Computed values

With HISS, we obtain for orthorhombic La2Pt3GaSi4 (space group #21) a density of states within about 0.4 eV of the Fermi level of 0.254 states/eV per atom.
Calculations on orthorhombic Sr2Zn4AlSn3 (space group #21) with PBEsol yield a density of states within about 0.4 eV of the Fermi level of 0.249 states/eV per atom.
With LDA, we obtain for orthorhombic Y2Ni3TiGe4 (space group #21) a density of states within about 0.4 eV of the Fermi level of 0.528 states/eV per atom.
Calculations on tetragonal V5Mo3 (space group #123) with HSE06 yield a density of states within about 0.4 eV of the Fermi level of 0.888 states/eV per atom.
Calculations on orthorhombic Ba2TaAs3 (space group #63) with r2SCAN yield a density of states within about 0.4 eV of the Fermi level of 0.252 states/eV per atom.
Calculations on a neutral Nb vacancy (VNb) in tetragonal Ta2NbIr (space group #131) (32-atom supercell) with r2SCAN yield a density of states within about 0.4 eV of the Fermi level of 0.602 states/eV per atom.
With r2SCAN+rVV10, we obtain for trigonal Fe2Co3Ge (space group #164) (remark: doubtful) a density of states within about 0.4 eV of the Fermi level of 0.354 states/eV per atom and a spin polarisation near the Fermi level of -16.28 %.
Calculations on neutral Ca on the Al site (CaAl) (site 3 of 3) in tetragonal Ca2PtPd3Al4 (space group #115) (40-atom supercell) with r2SCAN yield a density of states within about 0.4 eV of the Fermi level of 0.430 states/eV per atom.
Calculations on substitutional In on the Zn site (InZn) (7-fold site) in hexagonal La2Zn6Ge3 (space group #189) (1/18 substitution) with AM05 yield a density of states within about 0.4 eV of the Fermi level of 0.238 states/eV per atom.
Calculations on Ni9Ga3BC2 (space group P-3m1) with PBEsol yield a density of states within about 0.4 eV of the Fermi level of 0.545 states/eV per atom.
Calculations on tetragonal NiCuZnAl (space group #99) with r2SCAN yield a density of states within about 0.4 eV of the Fermi level of 0.340 states/eV per atom.
Calculations on a neutral C interstitial in Ti3HfCN3 (space group Amm2) (32-atom cell) with r2SCAN yield a density of states within about 0.4 eV of the Fermi level of 0.334 states/eV per atom.